Simulation summary

We ran r²SCAN on NiZn13 (C2/m, No. 12) and found that its elastic tensor component C46 is 3.3 GPa.
When strontium bismuth tantalate (Aea2, No. 41) is calculated with r²SCAN, the conduction-band effective mass is 0.51 m₀.
We ran r²SCAN on Pd8Pt2Ge (C2/m, No. 12) and found that its number of 4p electrons per germanium atom in filled states is 2.5 and its E_F-referenced center of mass of the occupied Ge 4p partial DOS is -4.42 eV.
We ran r²SCAN on the 119Sn Mössbauer spectrum of BaSrZrSnO6 (F-43m, No. 216) and found that its tin isomer shift referenced to SnO2 or CaSnO3 is 0.02 mm/s and its ΔE_Q(Sn) is 0.00 mm/s.
When BaAu2In2 (I4/mmm, No. 139) is calculated with r²SCAN, the absolute value of the nuclear quadrupole coupling constant of indium is 78.7 MHz and the max. NQR freq. (In) is 13.1 MHz.
When Sc5Si3 (P63/mcm, No. 193) is calculated with r²SCAN, the electronic density of states at the Fermi level N(E_F) is 0.60 per eV per atom.
We ran r2SCAN shifted to the HSE06 gap on SrCd(SO4)2 (P-3) and found that its lowest photon energy with direct absorption coefficient α_dir ≥ 1 μm⁻¹ is 7.14 eV, its calculated absorption onset energy minus bandgap is 0.78 eV, its lowest photon energy with direct absorption coefficient α_dir ≥ 10 μm⁻¹ is 7.75 eV, its α_direct at λ = 589 nm is 0.00 per μm and its theoretical maximum power conversion efficiency of a 0.5 μm thick solar cell from direct absorption is 0.0 %.
We ran r2SCAN+U on CsLiNpCl6 (P-31c, No. 163) and found that its average atomic basin volume of cesium from Bader analysis is 39.4 Å3, its average atomic basin volume of lithium from Bader analysis is 3.8 Å3, its average atomic basin volume of neptunium from Bader analysis is 18.4 Å3 and its average atomic basin volume of chlorine from Bader analysis is 34.8 Å3.
We ran HSE on Ba8Pd4Sc3O18 (Pm-3m, No. 221) and found that its maximum absolute site-projected moment within Pd spheres is 0.11 μ_B.
When NbFe8Al3 (P3m1) is calculated with r²SCAN, the G-modulus is 77.0 GPa, the Young's modulus of elasticity is 194 GPa, the ν is 0.26, the mass per unit volume is 6.65 g/cm³, the K is 137 GPa and the universal elastic anisotropy (A_U) is 0.28.
When AgZn3Ga (Cmcm, No. 63) is calculated with r²SCAN, the elastic tensor component C11 is 156 GPa, the elastic tensor component C12 is 70.9 GPa, the elastic tensor component C13 is 61.3 GPa, the elastic tensor component C22 is 159 GPa, the elastic tensor component C23 is 57.3 GPa and the elastic tensor component C33 is 98.8 GPa.
When Li2CoAlO4 (C2/m, No. 12) is calculated with r2SCAN+U, the conduction-band effective mass is 2.00 m₀.
We ran r²SCAN on La2MgCu4Al3 (P-4m2, No. 115) and found that its width of the hyperbolic region is 0.00 eV and its avg. Im ε_inter for λ from 800 to 2500 nm is 41.
We ran r²SCAN on the 119Sn Mössbauer spectrum of Hf3Ti3Sn (P63/m, No. 176) and found that its tin isomer shift referenced to SnO2 or CaSnO3 is 1.51 mm/s, its ΔE_Q(Sn) is 0.11 mm/s, its V_zz at the Sn nucleus is -1.27 ×10²¹ V/m² and its EFG asymmetry (Sn) is 0.03.
We ran r²SCAN on VMnRu2 (P4/mmm, No. 123) and found that its V 3d partial density of states at the Fermi level per eV per V atom is 0.58, its Mn 3d partial density of states at the Fermi level per eV per Mn atom is 0.35 and its Ru 4d partial density of states at the Fermi level per eV per Ru atom is 0.54.
We ran r²SCAN on Zn2InGa8 (Cm, No. 8) and found that its electronic density of states at the Fermi level N(E_F) is 0.30 per eV per atom.
When Sc12Cu6Ag (Im-3) is calculated with r²SCAN (remark: metallic, and in good metals electrons carry most of the heat), the Pugh ratio (K/G) is 2.60, the compressional wave velocity is 5.04 km/s, the shear sound velocity is 2.54 km/s, the Debye-averaged speed of sound is 2.85 km/s, the Debye characteristic temperature is 314 K and the minimum lattice contribution to the thermal conductivity is 0.77 W/(m·K).
When Nb6VRh (Pm-3, No. 200) is calculated with r²SCAN, the Curie temperature is 317 K, the MFA critical temperature T_c is 441 K, the paramagnetic Curie temperature θ_p is 441 K and the magnon energy bandwidth is 255 meV.
We ran r²SCAN on barium nitridoborate (Immm, No. 71) and found that its V_zz at the B nucleus is -3.41 ×10²¹ V/m², its EFG asymmetry (B) is 0.01, its absolute value of the nuclear quadrupole coupling constant of boron is 3.35 MHz, its max. NQR freq. (B) is 1.67 MHz, its V_zz at the N nucleus is -2.04 ×10²¹ V/m² and its EFG asymmetry (N) is 0.07.
We ran r²SCAN on Ca2Cu3Al (P63/mmc, No. 194) and found that its unscreened plasma energy of the conduction electrons is 3.92 eV, its lowest unscreened intraband plasma energy over electric-field directions is 3.42 eV, its lowest plasmon energy is 12.16 eV, its plasmonic FOM (−Re ε/Im ε) at 633 nm is 0.62, its solar absorptance of an opaque sample is 30 % and its visible light transmittance of a 10 nm film is 32 %.
We ran r²SCAN on Sr2MgHfS5 (Cmc21) and found that its absolute value of the nuclear quadrupole coupling constant of hafnium is 1240 MHz and its max. NQR freq. (Hf) is 254 MHz.
When Cu2MgSe2 (R-3m) is calculated with r²SCAN, the shortest Cu–Se bond length is 2.42 Å and the shortest Cu–Mg bond length is 2.71 Å.
When the 121Sb Mössbauer spectrum of La2Rh2Sb (P4/mbm, No. 127) is calculated with r²SCAN, the δ_IS (Sb, rel. to InSb) is 1.00 mm/s, the quadrupolar coupling constant at the Sb nucleus is 6.84 mm/s, the V_zz at the Sb nucleus is -15.6 ×10²¹ V/m² and the EFG asymmetry (Sb) is 0.00.
We ran r²SCAN on HfPdSi (Pnma, No. 62) and found that its elastic tensor component C11 is 285 GPa, its elastic tensor component C12 is 133 GPa, its elastic tensor component C13 is 108 GPa, its elastic tensor component C22 is 274 GPa, its elastic tensor component C23 is 130 GPa and its elastic tensor component C33 is 332 GPa.